compound & symmetry & functional & heat of formation [eV atom⁻¹] \\
\hline
Hf$_2$Ti$_4$In$_3$ & C2/m, no. 12 & r2SCAN & -0.20 \\
Pd$_2$Cu$_5$Al & Pbam, no. 55 & r2SCAN & -0.28 \\
Mg$_3$Ni$_2$Ir$_3$B & P$\bar{6}$2m, no. 189 & r2SCAN & -0.30 \\
Ni$_2$IrCu & Cmmm, no. 65 & r2SCAN & 0.03 \\
AgUSe3 & R-3 & r2SCAN+rVV10 & -0.92 \\
K$_4$Ru$_2$OF$_{10}$ & I4/mmm, no. 139 & r2SCAN & -2.50 \\
MnPt5 & P-62m & r2SCAN & -0.26 \\
(ClO$_2$)NbF$_6$ & Pmmn, no. 59 & r2SCAN+rVV10 & -2.16 \\
LaU$_2$O$_6$ & P2$_1$, no. 4 & r2SCAN+U & -3.73 \\
ordered Hf$_{0.5}$Ti$_{0.5}$In & P4/mmm, no. 123 & r2SCAN & -0.26 \\
Ti$_4$CSb & C2/c, no. 15 & r2SCAN & -0.56 \\
ordered Ba$_{0.5}$Sr$_{0.5}$Cu & P$\bar{6}$m2, no. 187 & r2SCAN+rVV10 & -0.03 \\